Simulation summary

[r²SCAN+rVV10] monoclinic InSc₃Se₄ [C2/m, #12]: volume = 23.2 Å³ per atom
[r²SCAN+rVV10] monoclinic Br₂CF₃OOsTl₂ [P2₁/c, #14]: volume = 21.5 Å³ per atom
[r2SCAN] Mn16Be8AlSi23 [P4mm]: volume = 10.6 Å³ per atom
[r²SCAN+rVV10] RuSi [P63/mmc]: formation energy = 0.00 eV per atom [lab value: RuSi (phase not stated): formation enthalpy -15.9 kcal/mol (298 K)]